DFT results

NbPd2 (Immm), -1% biaxial strain in the (100) plane by r2SCAN → first-shell Nb bond distance (max.) 2.858 Å, strain along the (100) plane normal 1.105 %
LiTeF6 (Fm-3m) by r2SCAN → V/N 15.6 Å^3/atom
Hg2SnSiBi4 (I-4) by r2SCAN → V/N 36.2 Å^3/atom
NiSrSiGe2 (Fmm2) by r2SCAN → average distance d_avg from Ge to the 4 nearest atoms 2.535 Å
Nb3Ru (Fm-3m) by SOGGA → V/N 16.1 Å^3/atom
AgPO3 (C2/m) by HSE06 → calculated electronic band gap 2.32 eV
AlAgHg2Te4 (I-42m) by r2SCAN (remark: without LO-TO splitting) → highest-frequency Γ mode without LO–TO splitting 296 cm^-1
CoRhBaP2 (I-4m2) by PET-OMat-S (machine-learned potential) → V/N 19.2 Å^3/atom
AlCuPdRh (F-43m) by PET-OMAD-S (machine-learned potential) → lowest Γ-point phonon frequency excluding acoustic modes (imaginary reported as negative) 171.5 cm^-1
Ge3Si11 (R3m) by rev-vdW-DF2 → V/N 21.0 Å^3/atom
Sn2GeSi (P3m1) by r2SCAN+SOC → ΔEf 0.14 eV atom⁻¹
TlAgS (Pnma) by PBEsol (remark: without LO-TO splitting) → highest-frequency Γ mode without LO–TO splitting 277 cm^-1
Mg3Ba (Pmmm) by PBEsol → V/N 29.6 Å^3/atom
Pb6S3Se2Te (P3m1) by r2SCAN → V/N 35.6 Å^3/atom
Nb2TaTe6H3 (Cm) by HSE06+D3(BJ) → calculated minimum direct energy gap 1.532 eV, hole effective mass (harmonic mean over directions) 1.485 mₑ, shear modulus (VRH average) 49.27 GPa, Hill-averaged Young's modulus 117.4 GPa, Voigt-Reuss-Hill Poisson ratio ν_VRH 0.191
Mo2SSeTe2 (R3m), -2.4% equibiaxial strain in (0001) by rev-vdW-DF2 → calculated minimum direct energy gap 1.192 eV